Simulation summary

Within r²SCAN+rVV10//rev-vdW-DF2, the reaction H2* → 2 H* on Ni/Si-terminated NiSi(010) (axes b < a < c) (remark: not checked against measurements) is found to have a reaction energy (each species adsorbed separately) of -1.01 eV.